[HSE06] RbAuSeS [Pmc2_1, #26] (remark: doubtful: it includes the strain energy of another functional's geometry): E_mix (ref. RbAuS2 and RbAuSe2, both P4/mbm) = 4.022 meV per atom